Simulation summary

When an Al atom occupying a Ga lattice site (13-fold site) in Ga4Pd2PtBa (space group R-3m, No. 166) (1 out of 16) is calculated with GAM, the density of states N(E) averaged over approximately EF ± 0.4 eV is 0.428 states/eV per atom. When Ag3CuLi4Sr4O8 (space group Pm, No. 6) is calculated with DFT (PBEsol), the directionally averaged hole effective mass (harmonic mean) is 1.026 mₑ.